DFT results

Within r²SCAN with HSE06 band edges, Sr on Ca's site in Sr3CaO4 [Cmmm] (in the growth that favours it most) (remark: Its formation energy is below zero at every Fermi level, so either the crystal takes up this defect in bulk, or a competing phase that would limit it isn't listed) is found to have a midgap formation energy of -0.18 eV.